adlayer of acac on Ni-terminated δ-Ni2Si(100) (axes b < a < c), 1.05 nm² cell, acac: acetylacetonate by rev-vdW-DF2 (remark: a forced packing, past saturation) → surface work function at 4.8 adsorbates/nm² 4.36 eV, average net Bader charge on each adsorbate at 4.8 nm^-2 -0.68 e
SiF/Ir(111), 1.03 nm² cell by rev-vdW-DF2 (remark: at best metastable in rev-vdW-DF2; lies above a mixture of thinner and denser layers in rev-vdW-DF2) → surface work function at 13.6 adsorbates/nm² 6.15 eV, average net Bader charge on each adsorbate at 13.6 nm^-2 0.80 e
atomic N adlayer on the Ni/Si-terminated NiSi(010) surface (b < a < c), 1.16 nm² cell by rev-vdW-DF2 (remark: the surface itself rearranges; the program warned about an electronic state) → surface work function at 15.6 adsorbates/nm² 5.74 eV, average net Bader charge on each adsorbate at 15.6 nm^-2 -1.82 e
adsorbed layer of Cl atoms on Rh(211), 1.07 nm² cell by rev-vdW-DF2 → surface work function at 7.5 adsorbates/nm² 5.64 eV, average net Bader charge on each adsorbate at 7.5 nm^-2 -0.36 e, surface work function at 9.4 adsorbates/nm² 5.90 eV, average net Bader charge on each adsorbate at 9.4 nm^-2 -0.34 e
initially bare CoSi2(111), ending in a Si-Co-Si trilayer, after adsorbing 12.8 F per nm², 1.10 nm² cell by r2SCAN+rVV10 (remark: a rebuilt layer, which a real surface needn't reach) → work function 6.79 eV, work-function difference, modified minus unmodified surface 1.46 eV
adsorbed layer of H atoms on Ru(0001), 1.02 nm² cell by rev-vdW-DF2 → surface work function at 23.6 adsorbates/nm² 4.85 eV, average net Bader charge on each adsorbate at 23.6 nm^-2 -0.13 e
pseudomorphic Co/Au(100), 1 monolayer by r2SCAN+rVV10 → work function 4.34 eV, closest film–substrate contact to Au, first film layer 2.64 angstrom, net atomic charge from Bader analysis, per first-layer atom 0.34 e, magnitude of the Hirshfeld spin population N↑ − N↓ per atom in the top layer 1.99 Bohr magnetons, εd − EF (top layer) -1.18 eV
titanium nitride (Fm3̄m), unsupported Ø 0.59 nm nanowire with [100] axial orientation, made, 12 atoms per repeat, as Ti6N6 by r2SCAN (remark: this method missed its lab check on elements' work functions) → work function 2.59 eV